With r²SCAN, we obtain for an ordered alloy with Co on 1 of 8 Ti sites in TiN [Fm-3m] (neutral Ti7CoN8 cell of symmetry Fm-3m, in tension along [100], other stresses relaxed) a length of the most stretched Co–N bond at 12.5% tensile strain of 2.506 Å, a length of the most stretched Co–N bond at 15% tensile strain of 2.576 Å, a length of the most stretched Co–N bond at 17.5% tensile strain of 2.650 Å and a length of the most stretched Co–N bond at 20% tensile strain of 2.722 Å.